Computed values

compound & symmetry & theory & remark & CBM effective mass [m_e] \\
\hline
ordered In$_{0.2}$Al$_{0.8}$Sb & Imm2 & mTASK & doubtful & 0.30 \\